Simulation summary

Calculations on (H3O)In(HPO3)2 in P6_3mc, No. 186 with r2SCAN+rVV10 shifted to the HSE06 gap yield a direct optical absorption onset E_onset at 1 μm⁻¹ of 6.95 eV, a calculated absorption onset energy minus bandgap of 1.03 eV, a direct optical absorption onset E_onset at 10 μm⁻¹ of 7.30 eV, an α at 589 nm (direct transitions only) of 0.00 per μm and a η_max of an ideal 0.5 μm thick solar cell (direct transitions only) of 0.0 %.
Calculations on C2H6ClN3OS in P2_1/c, No. 14 with r2SCAN+rVV10 shifted to the HSE06 gap yield a direct optical absorption onset E_onset at 1 μm⁻¹ of 4.90 eV, a calculated absorption onset energy minus bandgap of 0.10 eV, a direct optical absorption onset E_onset at 10 μm⁻¹ of 5.12 eV, an α at 589 nm (direct transitions only) of 0.00 per μm and a η_max of an ideal 0.5 μm thick solar cell (direct transitions only) of 0.0 %.
Calculations on Fe3CrSb2(PO4)6 in R3 with r2SCAN+U shifted to the HSE06 gap yield a direct optical absorption onset E_onset at 1 μm⁻¹ of 3.58 eV, a calculated absorption onset energy minus bandgap of 0.05 eV, a direct optical absorption onset E_onset at 10 μm⁻¹ of 4.32 eV, an α at 589 nm (direct transitions only) of 0.00 per μm and a η_max of an ideal 0.5 μm thick solar cell (direct transitions only) of 0.8 %.
Calculations on Na3MnCr2O6 in C2/m, No. 12 with r2SCAN+U shifted to the HSE06 gap yield a direct optical absorption onset E_onset at 1 μm⁻¹ of 3.43 eV, a calculated absorption onset energy minus bandgap of 0.49 eV, a direct optical absorption onset E_onset at 10 μm⁻¹ of 3.63 eV, an α at 589 nm (direct transitions only) of 0.00 per μm and a η_max of an ideal 0.5 μm thick solar cell (direct transitions only) of 1.8 %.